Simulation summary

* P63/mmc BN(0001) on Fm-3m NiSi2(111): r²SCAN+rVV10 (remark: this method missed its lab check) electronic contribution to the film's out-of-plane dielectric constant 2.74
* Cr(100)/CaGa₄O₇(100): r²SCAN+rVV10 with HSE06 band edges (remark: this method failed a lab check: a barrier's change between two metals on one substrate) n-SBH 0.54 eV, p-SBH 3.94 eV